DFT results

| formula | system | theory | remark | result |
|---|---|---|---|---|
| α-cristobalite SiO2(101) with 4.9 single silanols per nm² | reaction O-Zr(NMe2)3* + H2 → O-ZrH(NMe2)2* + HNMe2 (co-reactant's ligand exchange; following O-H* + Zr(NMe2)4 → O-Zr(NMe2)3* + HNMe2; the grafted Zr is bonded to one O and one OH of the surface), 1.63 nm² cell | r2SCAN+rVV10 | not checked against measurements; the starting surface has a lower form | adsorption energy E$_{ads}$ of the reactant (negative = exothermic) -0.10 eV; final-state energy with the by-product desorbed, referenced to the isolated reactants 1.27 eV; energy of the separated products relative to the separated reactants for the best site identified 1.00 eV; relative energy of the adsorbed product state before desorption (separated reactants = 0) 0.34 eV; energy required to desorb the gaseous product 0.93 eV |
| otherwise H-terminated diamond (111) surface | reaction H(g) + SiH3* → SiH2* + H2(g) (abstraction by a radical) at a surface C atom, co-adsorbed H on an adjacent C, slab supercell with 0.88 nm² surface area per side | RPBE//r2SCAN+rVV10 | not checked against measurements | E$_{ads}$ before reaction (negative = bound) 0.09 eV; energy change on going from the separated reactants to the separated products -0.89 eV; energy change from separated reactants to products still adsorbed on the surface -0.88 eV; ΔE$_{des}$ of the gaseous product -0.02 eV |
| (2×1) Ge(100) with H on every dimer atom, one each | etch step (*Ge)2GeI2 + I(g) → (*Ge)GeI3 + *Ge• (I• breaking the Ge-Ge back bond; once the site has reacted with 1 HI), surface unit cell of 1.28 nm² | rev-vdW-DF2//r2SCAN+rVV10 | not checked against measurements; without the halogen atom's spin-orbit coupling | E$_{ads}$ before reaction (negative = bound) -0.74 eV; reaction energy relative to the separated reactants -1.02 eV |
| unpassivated clean InN(10$\bar{1}$0) surface | reaction C3H8(g) → CH(CH3)2* + H* (dissociative adsorption; CH(CH3)2 goes to the In atom and H to the N atom) at two top atoms that face each other across a trough (bare In and bare N), surface cell area 1.61 nm² | rev-vdW-DF2//r2SCAN+rVV10 | not checked against measurements | E$_{ads}$ before reaction (negative = bound) -0.36 eV; reaction energy from separated reactants to product -1.07 eV |
| amorphous Ta$_{2}$O$_{5}$ with an areal OH density of 4.7 groups/nm² | reaction O-Hf(NMe2)3* + H2O → O-Hf(NMe2)2(OH)* + HNMe2 (co-reactant's ligand exchange; following O-H* + Hf(NMe2)4 → O-Hf(NMe2)3* + HNMe2; the grafted Hf is bonded to one O and one OH of the surface), surface cell area 1.27 nm² | r2SCAN+rVV10 | not checked against measurements; one patch of a glass that a learned potential made; the starting surface has a lower form | E$_{ads}$ before reaction (negative = bound) -0.79 eV |
| Si(111) with every top Si atom bearing a single Cl | etch step F(g) → F (on the site's own Si), with none of the surface's bonds parted (the first reaction of F• near the Si-Si back bond of (*Si)3SiCl), surface unit cell of 1.15 nm² | HSE06-D3(BJ)//r2SCAN+rVV10 | not checked against measurements; the gas has taken charge in one state, which semilocal DFT tends to put too low | E$_{ads}$ before reaction (negative = bound) -0.26 eV |
| otherwise H-terminated 4H-SiC(0001) with bilayer steps | reaction GeH4(g) → GeH3* + H* (dissociative adsorption) at two neighbouring atoms of a step's edge (bare C and bare C), surface cell area 2.62 nm² | ωB97M-V//r2SCAN+rVV10 | not checked against measurements | E$_{ads}$ before reaction (negative = bound) -0.28 eV; reaction energy from separated reactants to product -4.13 eV |
| wurtzite-structured ZnO(10$\bar{1}$0) with no adsorbates | reaction Zr(NMe2)4 → Zr(NMe2)3* + NMe2* (dissociative adsorption), surface cell area 1.34 nm² | HSE06-D3(BJ)//r2SCAN+rVV10 | not checked against measurements | E$_{ads}$ before reaction (negative = bound) -3.98 eV; reaction energy from separated reactants to product -3.92 eV; reaction energy at the most stable site found, from separated reactants to product -4.35 eV |
| H-covered (0001) surface of GaN | reaction N2H4(g) + H* → N2H3* + H2(g) (exchange with a surface group; the molecule's H atom bonds to the surface group's H atom, and the rest of the molecule stays on the surface) at a surface Ga atom, H adatoms at 0.75 per surface atom, 1.05 nm² cell | RPBE//r2SCAN+rVV10 | not checked against measurements | E$_{ads}$ before reaction (negative = bound) -0.98 eV; energy change on going from the separated reactants to the separated products -0.57 eV; energy change from separated reactants to products still adsorbed on the surface -0.53 eV; ΔE$_{des}$ of the gaseous product -0.04 eV |
| otherwise pristine AlAs(110) surface | reaction AsH3(g) + Cl* → AsH2* + HCl(g) (exchange with a surface group; the molecule's H atom bonds to the surface group's Cl atom, and the rest of the molecule stays on the surface) at a surface Al atom, an adjacent arsenic terminated by hydrogen, lateral cell area 1.36 nm² | RPBE//r2SCAN+rVV10 | not checked against measurements | adsorption energy E$_{ads}$ of the reactant (negative = exothermic) -0.38 eV; final-state energy with the by-product desorbed, referenced to the isolated reactants 1.32 eV; relative energy of the adsorbed product state before desorption (separated reactants = 0) 1.24 eV; energy required to desorb the gaseous product 0.08 eV |
| Si0.5Ge0.5(100)-(2×1), with one H on each dimer atom | etch step Cl2(g) → Cl (on a further Ge) + Cl (on a further Si), with the surface's Si-Ge parted (the first reaction of Cl2 near the Ge-Si back bond of (*Ge)(*Si)(*SiH)GeH), at a site with one Ge that starts bonded to H at 1.54, Si at 2.40, Si at 2.46 and Ge at 2.44 Å, 1.22 nm² cell | RPBE//r2SCAN+rVV10 | not checked against measurements; one random arrangement of the alloy | adsorption energy E$_{ads}$ before reaction (negative = exothermic) 0.08 eV; product energy relative to the separated reactants -2.30 eV |
| fluorinated bixbyite Y2O3(111), with 3.1 F per nm² | ligand transfer F* + SiCl2(CH3)2 → Cl* + SiFCl(CH3)2, which hands Cl to a top Y atom (originally bonded to 3 O and 3 F), 1.94 nm² cell | HSE06-D3(BJ)//r2SCAN+rVV10 | not checked against measurements; the reagent may bind far more strongly at the surface's O | E$_{ads}$ before reaction (negative = bound) -0.96 eV |
| Cl/NH-terminated β-Si$_{3}$N$_{4}$(0001) (6.0 Cl/nm², 6.0 NH/nm²) | etch step (*N)SiCl3 + HCl(g) → *NH + SiCl4(g) (HCl breaking the last Si-N back bond; once the site has reacted with 2 HCl), 1.50 nm² supercell | rev-vdW-DF2//r2SCAN+rVV10 | not checked against measurements; includes the strain of a crowded layer | adsorption energy E$_{ads}$ before reaction (negative = exothermic) -0.16 eV; ΣE(isolated products) − ΣE(isolated reactants) -0.97 eV; relative energy of the adsorbed product state (separated reactants = 0) -1.40 eV; E$_{des}$ of the gaseous product 0.43 eV |
| amorphous Al2O3 with 7.2 OH per nm² | reaction O-H* + WF6 → O-WF5* + HF (first ligand exchange), 1.11 nm² cell | RPBE//r2SCAN+rVV10 | not checked against measurements; one patch of a glass that a learned potential made; other bonds change too | E$_{ads}$ before reaction (negative = bound) 0.16 eV; energy change on going from the separated reactants to the separated products -0.14 eV; energy change from separated reactants to products still adsorbed on the surface -0.40 eV; ΔE$_{des}$ of the gaseous product 0.26 eV |
| clean InP(111)A-2×2 | reaction AsH2C(CH3)3(g) → AsHC(CH3)3* + H* (dissociative adsorption; AsHC(CH3)3 goes to the In atom and H to the P atom) at two bonded surface atoms (bare In and bare P), 1.80 nm² cell | rev-vdW-DF2//r2SCAN+rVV10 | not checked against measurements | E$_{ads}$ before reaction (negative = bound) -0.59 eV; reaction energy from separated reactants to product -0.79 eV |
| SnF$_{4}$(001) facet | ligand transfer F* + BCl3 → Cl* + BFCl2, which hands Cl to a top Sn atom (originally bonded to 6 F; already with 2 Cl in place of as many F), surface unit cell of 1.65 nm² | rev-vdW-DF2//r2SCAN+rVV10 | not checked against measurements | E$_{ads}$ before reaction (negative = bound) -0.28 eV; reaction energy with products still adsorbed, relative to the separated reactants 0.04 eV |
| bare bixbyite-type In$_{2}$O$_{3}$(111) | ligand transfer O* + TaF5 → O-TaF4* + F*, which hands F to a top In atom (originally bonded to 5 O), surface unit cell of 1.78 nm² | ωB97M-V//r2SCAN+rVV10 | not checked against measurements | E$_{ads}$ before reaction (negative = bound) -2.98 eV |